Calculated properties

HSE06 run on CrScSr3O6 (R-3c), Ba-for-Sr substitution, 8.33% Ba (remark: not the ground state) finished: theoretical widest gap near the Fermi level = 4.059 eV, theoretical gap between filled and empty levels = 4.059 eV, net spin moment of the cell = 12 μB, largest spin moment on one atom = 2.559 μB
RS-DDH run on Sn2CaS5 (Pmmn), neutral Ca vacancy, 32-atom cell finished: theoretical widest gap near the Fermi level = 1.676 eV, theoretical gap between filled and empty levels = 1.676 eV, net spin moment of the cell = 2 μB, largest spin moment on one atom = 0.355 μB